{"compound": "alpha-niobium(IV) oxide", "space_group": "I4_1/a", "method": "DFT (r2SCAN)", "electronic contribution to the dielectric constant from r2SCAN": 9.84, "experiment": "electronic permittivity 7.2 (low-temperature phase (distorted rutile), in the basal plane, 298 K, IR reflectance oscillator fit)"}
{"compound": "LuGeSe3", "space_group": "P-31m", "method": "DFT (r2SCAN)", "electronic contribution to the dielectric constant from r2SCAN": 6.86}
{"compound": "MgAl3ZrN5", "space_group": "R3m", "method": "DFT (r2SCAN)", "electronic contribution to the dielectric constant from r2SCAN": 5.53}
{"compound": "Be2GeS4", "space_group": "P-42m", "method": "DFT (r2SCAN)", "electronic contribution to the dielectric constant from r2SCAN": 5.75}